{"compound": "LaCuBiSb", "space_group": "P4/nmm", "method": "r2SCAN", "crystallographic density Dx [g/cm³]": 8.49, "energy relative to competing phases [meV/atom]": -4, "atomisation energy per atom [eV/atom]": 3.93, "DOS at the Fermi level [per eV per atom]": 0.32}